First-principles data

compound	symmetry	theory	σ_abs/V for a small spherical nanoparticle in water at λ = 400–700 nm [μm²/μm³]	σ_abs/V for a small spherical nanoparticle in water at λ = 700–1350 nm [μm²/μm³]
Ni3IrGe2	Pmc21	r2SCAN meta-GGA	15	4.5
Cu11Ga	Cmmm	r2SCAN meta-GGA	28	0.91
SrNiGa3	Cmcm	r2SCAN meta-GGA	19	4.8
Ba₃Pd₂Ag₄ intermetallic	#12	r2SCAN meta-GGA	25	7.3
Zr₄PdPt intermetallic	#65	r2SCAN meta-GGA	14	4.0
La2YPd4Ge3	P-4m2	r2SCAN meta-GGA	19	7.1
EuPt₄Ag intermetallic	#216	r2SCAN meta-GGA	18	4.4
W3CoB4	Pmm2	r2SCAN meta-GGA	13	4.0
Sr2Ag3GaAl4	P-4m2	r2SCAN meta-GGA	23	5.6
YAlSi (yttrium aluminum silicide)	#63	r2SCAN meta-GGA	11	4.5
Sr₂RhPtAl₄ intermetallic	#38	r2SCAN meta-GGA	29	6.6
Ti₃Mn₂Pd intermetallic	#123	r2SCAN meta-GGA	8.4	3.4
Sc₃Rh₄ intermetallic	#148	r2SCAN meta-GGA	16	4.4
Mg4NiAg2	R-3m	r2SCAN meta-GGA	17	3.6
Nb₃WMo₄ intermetallic	#123	r2SCAN meta-GGA	11	3.8
Hg2TeSe	R3m	r2SCAN+rVV10	13	2.7